* Ba₃KMn₆O₁₈Sr₂ (P6₃/mcm), neutral vacancy on the O sublattice (VO), O-rich: r²SCAN defect formation energy 0.43 eV
* CaY6TcSi8O28 (P1): r²SCAN (remark: the magnetic order is undecided) largest atomic moment 1.74 μB
* Al₂MgSb₄Sn (I-4): r²SCAN density 4.45 g/cm³, cohesive energy 3.03 eV/atom
* S₄₀Ta₅V₁₆ (P2/m): HSE06 computed band gap 0.00 eV
* Ga₃Li₃Se₄SiTe₄ (P2), (110) surface: r2SCAN+rVV10 surface energy 0.47 J/m²
* FeGe₂Mn₃ (Ibam), (011) surface: r²SCAN surface energy 1.21 J/m²
* Nb₇Ni₃O₂₀ (Cmmm): r²SCAN (remark: the magnetic order is undecided) net moment 0.17 μB per atom
* Ac₃AsS₃ (R3c): r²SCAN energy of formation -2.32 eV per atom
* Ca7Cd4Sb4Te5 (P-3m1): G0W0 from r2SCAN (with r2SCAN's spin-orbit coupling added) computed least direct gap by G0W0 with spin-orbit coupling 1.18 eV
* As₄In₄Te₅Zn₅ (Cmc2₁): r2SCAN+rVV10 shear modulus 26 GPa, Young's modulus 67 GPa
* FeRuSiTi (F-43m): r²SCAN density 7.84 g/cm³, energy above competing phases 39 meV/atom, cohesive energy 5.79 eV/atom
* rutile-type chromium dioxide: r²SCAN mean surface energy of the equilibrium shape 1.13 J/m², share of the equilibrium shape on its main form of face 45 %, flatness of the equilibrium shape 1, elongation of the equilibrium shape 1.19, sphericity of the equilibrium shape 0.93, formation energy of a 5 nm particle -2.099 eV per atom